Computed values

Compound  Symmetry  Method  Remark  Result
SrGe3Se4  No. 6  r²SCAN+rVV10  -  shortest Ge–Se distance 2.45 Å; shortest Sr–Se distance 3.06 Å
Hf2Se3  No. 11  DFT (r2SCAN)  -  ε′(633 nm) 2.6; ε2 at 633 nm 4.2
CrSbO4  No. 65  r²SCAN+U  -  net magnetic moment μ 0.0 μ_B/atom
ZnNiO(AsO4)  No. 62  r²SCAN+U  -  E above hull 77 meV/atom; theoretical density 4.94 g/cc
Ti2AgN  No. 166  DFT (r2SCAN)  -  free-carrier plasma frequency 2.62 eV; vF,rms 3.89 ×10⁵ m/s; ρ0 × λ 29.8 ×10⁻¹⁶ Ω m²; lowest plasma frequency ωp 2.00 eV; largest principal value of ωp 2.88 eV; product of resistivity and electron mean free path along the most favourable axis 23.8 ×10⁻¹⁶ Ω m²
Sr3Ni7B2  No. 166  DFT (r2SCAN)  metallic, and in good metals electrons carry most of the heat  Pugh's ductility index (B/G) 2.09; vl 4.86 km s⁻¹; speed of sound (transverse waves) 2.63 km s⁻¹; average sound velocity 2.93 km s⁻¹; Debye temperature (ΘD) 359 K; minimum lattice thermal conductivity 0.95 W/m-K
WMo2  No. 63  DFT (r2SCAN)  -  volume 16 A^3/atom
SnF3  P42/mcm  DFT (r2SCAN)  -  hydrostatic pressure coefficient of the energy gap -88.2 meV/GPa; computed dE_g/d ln V 5.98 eV; computed direct-gap volume deformation potential aV 5.98 eV; bulk modulus B 67.8 GPa
RbLiZrF6  P-31c  DFT (r2SCAN)  -  splitting of the top two valence bands 0.00 eV
Ni12InSb3  P4/mmm  DFT (r2SCAN)  -  electronic density of states N(EF) with SO coupling 0.53 per eV per atom
Nb4AlC2P  No. 187  DFT (r2SCAN)  -  bulk modulus 197 GPa
K2USnO6  No. 225  r²SCAN shifted to the HSE06 gap  -  direct optical absorption onset E_onset at 10 μm⁻¹ 4.51 eV; absorption coefficient at 589 nm from direct transitions 0.00 per μm; ideal solar conversion efficiency of a 0.5 micron thick PV cell without phonon-assisted absorption 0.0 %
MgRh2Sb  No. 123  DFT (r2SCAN)  -  L* 76; a* 3; b* value -3; C*ab 4
Sr3Ag2Ga7  R-3m  DFT (r2SCAN)  -  formation energy per atom -0.4 eV atom⁻¹
Cs2RbSiF7  No. 65  r²SCAN shifted to the HSE06 gap  -  direct optical absorption onset E_onset at 1 μm⁻¹ 8.10 eV; computed absorption onset energy minus bandgap 0.35 eV; direct optical absorption onset E_onset at 10 μm⁻¹ 9.71 eV; absorption coefficient at 589 nm from direct transitions 0.00 per μm; ideal solar conversion efficiency of a 0.5 micron thick PV cell without phonon-assisted absorption 0.0 %
Ag2VF7  C2/c  r²SCAN+SOC  -  VB spin splitting 0.00 meV; valence-band spin-splitting coefficient α 0.00 eV Å; conduction band spin-splitting energy 0.00 meV; conduction band spin splitting parameter αc 0.00 eV Å
Ca3SF3  R-3  DFT (r2SCAN)  -  electron count per formula unit in the interstitial region 0.48
Zr5Co2Au2  Cmce  DFT (r2SCAN)  -  bare Drude plasma energy 2.06 eV; minimum unscreened plasma energy over polarizations 1.71 eV; first (lowest) plasmon energy 14.87 eV; quasi-static Q_LSPR (−ε1/ε2) at 633 nm 0.01; solar absorptance of an opaque sample 40 %; visible light transmittance of a 10 nm film 20 %
Ti4W  No. 11  DFT (r2SCAN)  -  mean Bader atomic volume of titanium 14.6 Å^3; mean Bader atomic volume of tungsten 25.8 Å^3
CsRbSiTeSeS  C2/m  r²SCAN+rVV10 shifted to the HSE06 gap  -  index of refraction along b at a wavelength of 589 nm 1.98; real part of the refractive index at 589 nm with the electric field 50° off the a axis 2.13; index of refraction at 589 nm for light polarized 12° from the c-axis 2.26
Ca4PdPt  No. 15  DFT (r2SCAN)  -  ε′(633 nm) -8.5; ε2 at 633 nm 9.0
Ca11AlP9  No. 45  r²SCAN shifted to the HSE06 gap  -  refractive index for 589 nm light polarised parallel to the a-axis 3.24; index of refraction along b at a wavelength of 589 nm 3.32; RI at 589 nm (along c) 3.32
Ba3Ca(CN2)N2  No. 62  hybrid DFT (HSE06)  -  computed bandgap 2.3 eV
Sc3CoRu2Ga3  P-62m  DFT (r2SCAN)  -  Ga 4s PDOS per atom integrated over occupied states 1.2; DOS-weighted average of E − EF over occupied Ga 4s states -6.64 eV; Ga 4p PDOS per atom integrated over occupied states 2.3; DOS-weighted average of E − EF over occupied Ga 4p states -2.89 eV
Rb4KCd3F12  No. 229  DFT (r2SCAN)  -  free-carrier plasma frequency 0.76 eV; vF,rms 1.16 ×10⁵ m/s; ρ0 × λ 110 ×10⁻¹⁶ Ω m²; spin polarization P of the electric current -100 %
NaPaN2  No. 166  DFT (r2SCAN)  -  electron effective mass m* 3.70 m₀
YbAuCd  No. 62  DFT (r2SCAN)  -  Cd 4d PDOS per atom integrated over occupied states 9.9; DOS-weighted average of E − EF over occupied Cd 4d states -9.24 eV
RhPdPt2  No. 123  DFT (r2SCAN)  -  free-carrier plasma frequency 6.78 eV; vF,rms 4.76 ×10⁵ m/s; ρ0 × λ 5.89 ×10⁻¹⁶ Ω m²; lowest plasma frequency ωp 6.08 eV; largest principal value of ωp 7.11 eV; product of resistivity and electron mean free path along the most favourable axis 5.37 ×10⁻¹⁶ Ω m²
YSn3S6  No. 11  DFT (r2SCAN)  -  elastic constant C44 17.1 GPa; elastic constant C55 3.8 GPa; elastic constant C66 31.8 GPa; elastic constant C15 1.2 GPa; elastic constant C25 2.4 GPa; elastic constant C35 6.2 GPa
NaPdNp2S4  No. 63  DFT (r2SCAN)  -  volume 23 A^3/atom
Ce2PuN2Te2  No. 12  DFT (r2SCAN)  -  shortest Pu–N distance 2.20 Å; shortest Ce–N distance 2.34 Å; shortest Pu–Te distance 3.10 Å
C14H8Br2  No. 15  hybrid DFT (HSE06)  -  computed direct band gap 3.61 eV; computed band gap with SOC 3.56 eV